When the reaction Ru(EtCp)2* → Ru(EtCp)* + (EtCp)* on Ru(0001) precovered with 3.8 CO per nm² (supercell area of 1.59 nm²) is calculated with harmonic transition-state theory on RPBE//rev-vdW-DF2 (remark: any barrier to entering the layer is left out; the saddle is mainly another motion than the bond's breaking; may be too fast, as any rise to the separated fragments isn't counted), the log10 of the reaction probability per collision from the gas (300 °C, if the layer doesn't block it) is -24.1.

We ran HSE06 on a Pt dopant on a Si site (Pt_Si) in 3C-SiC (μ_tot(q = 0) = 2 μB, μ_tot(q = -1) = 3 μB) (remark: the spin is unsure; such barriers missed their lab check, and real ones can be far lower) and found that its classical capture barrier from the configuration-coordinate curves (electron capture at charge 0) is 0.03 eV, its Marcus capture barrier (electron capture at charge 0) is 0.03 eV and its Marcus capture barrier (hole capture at charge -1) is 1.77 eV.